First-principles data

* Bi3O2SeSI (space group P4nc): r2SCAN+rVV10 ρ 7.76 g cm⁻³, energy above the convex hull of competing phases 27 meV atom⁻¹, atomization energy per atom 3.44 eV atom⁻¹